Task: estimate the HSEsol result for Rh2SiP2Te in P2_1, No. 4.
Answer: atomic volume 16.6 Å³ per atom